* RbPaGeO5 in C2/c: r2SCAN shifted to the HSE06 gap optical absorption edge at 1 μm⁻¹ (direct transitions only) 5.59 eV, calculated offset of the absorption onset above the band gap 0.37 eV, optical absorption edge at 10 μm⁻¹ (direct transitions only) 5.90 eV, α at 589 nm (direct transitions only) 0.00 per μm, ideal solar cell efficiency η (thickness L = 0.5 μm, direct absorption) 0.0 %
* orthorhombic TlTiWO5F in Ima2, no. 46: r2SCAN shifted to the HSE06 gap optical absorption edge at 1 μm⁻¹ (direct transitions only) 4.40 eV, calculated offset of the absorption onset above the band gap 0.07 eV, optical absorption edge at 10 μm⁻¹ (direct transitions only) 4.53 eV, α at 589 nm (direct transitions only) 0.00 per μm, ideal solar cell efficiency η (thickness L = 0.5 μm, direct absorption) 0.0 %
* hexagonal sodium magnesium sulfide (Na6MgS4) in P6_3mc, no. 186: r2SCAN shifted to the HSE06 gap optical absorption edge at 1 μm⁻¹ (direct transitions only) 3.66 eV, calculated offset of the absorption onset above the band gap 0.10 eV, optical absorption edge at 10 μm⁻¹ (direct transitions only) 4.50 eV, α at 589 nm (direct transitions only) 0.00 per μm, ideal solar cell efficiency η (thickness L = 0.5 μm, direct absorption) 0.7 %
* orthorhombic U(PO4)Cl in Cmcm, no. 63: r2SCAN+U shifted to the HSE06 gap optical absorption edge at 1 μm⁻¹ (direct transitions only) 3.14 eV, calculated offset of the absorption onset above the band gap 0.04 eV, optical absorption edge at 10 μm⁻¹ (direct transitions only) 4.80 eV, α at 589 nm (direct transitions only) 0.00 per μm, ideal solar cell efficiency η (thickness L = 0.5 μm, direct absorption) 2.8 %
* hexagonal K3Ta3Si2O13 in P-62m, no. 189: r2SCAN shifted to the HSE06 gap optical absorption edge at 1 μm⁻¹ (direct transitions only) 5.17 eV, calculated offset of the absorption onset above the band gap 0.56 eV, optical absorption edge at 10 μm⁻¹ (direct transitions only) 5.41 eV, α at 589 nm (direct transitions only) 0.00 per μm, ideal solar cell efficiency η (thickness L = 0.5 μm, direct absorption) 0.0 %
* orthorhombic RbBBr3 in Pnnm, no. 58: r2SCAN+rVV10 shifted to the HSE06 gap optical absorption edge at 1 μm⁻¹ (direct transitions only) 5.43 eV, calculated offset of the absorption onset above the band gap 0.17 eV, optical absorption edge at 10 μm⁻¹ (direct transitions only) 5.69 eV, α at 589 nm (direct transitions only) 0.00 per μm, ideal solar cell efficiency η (thickness L = 0.5 μm, direct absorption) 0.0 %
* monoclinic manganese scandium titanium oxide (MnSc2TiO6) in P2_1/c, no. 14: r2SCAN+U shifted to the HSE06 gap optical absorption edge at 1 μm⁻¹ (direct transitions only) 3.04 eV, calculated offset of the absorption onset above the band gap 0.04 eV, optical absorption edge at 10 μm⁻¹ (direct transitions only) 3.14 eV, α at 589 nm (direct transitions only) 0.00 per μm, ideal solar cell efficiency η (thickness L = 0.5 μm, direct absorption) 3.8 %
* rhombohedral sodium europium fluoride (Na3EuF6) in R-3, no. 148: r2SCAN shifted to the HSE06 gap optical absorption edge at 1 μm⁻¹ (direct transitions only) 7.11 eV, calculated offset of the absorption onset above the band gap 1.88 eV, optical absorption edge at 10 μm⁻¹ (direct transitions only) 8.51 eV, α at 589 nm (direct transitions only) 0.00 per μm, ideal solar cell efficiency η (thickness L = 0.5 μm, direct absorption) 0.0 %
* rhombohedral thallium strontium fluoride (TlSrF3) in R3c, no. 161: r2SCAN shifted to the HSE06 gap optical absorption edge at 1 μm⁻¹ (direct transitions only) 5.64 eV, calculated offset of the absorption onset above the band gap 0.14 eV, optical absorption edge at 10 μm⁻¹ (direct transitions only) 5.74 eV, α at 589 nm (direct transitions only) 0.00 per μm, ideal solar cell efficiency η (thickness L = 0.5 μm, direct absorption) 0.0 %
* triclinic CoP4O12 in P-1, no. 2: r2SCAN+U shifted to the HSE06 gap optical absorption edge at 1 μm⁻¹ (direct transitions only) 2.99 eV, calculated offset of the absorption onset above the band gap 0.06 eV, optical absorption edge at 10 μm⁻¹ (direct transitions only) 3.09 eV, α at 589 nm (direct transitions only) 0.00 per μm, ideal solar cell efficiency η (thickness L = 0.5 μm, direct absorption) 4.6 %
* LuCoO3 perovskite in Pnma: r2SCAN+U shifted to the HSE06 gap optical absorption edge at 1 μm⁻¹ (direct transitions only) 3.36 eV, calculated offset of the absorption onset above the band gap 0.14 eV, optical absorption edge at 10 μm⁻¹ (direct transitions only) 3.57 eV, α at 589 nm (direct transitions only) 0.00 per μm, ideal solar cell efficiency η (thickness L = 0.5 μm, direct absorption) 1.9 %
* Cs2RbCdH5 in I4/mcm: r2SCAN shifted to the HSE06 gap optical absorption edge at 1 μm⁻¹ (direct transitions only) 3.87 eV, calculated offset of the absorption onset above the band gap 0.38 eV, optical absorption edge at 10 μm⁻¹ (direct transitions only) 4.96 eV, α at 589 nm (direct transitions only) 0.00 per μm, ideal solar cell efficiency η (thickness L = 0.5 μm, direct absorption) 0.6 %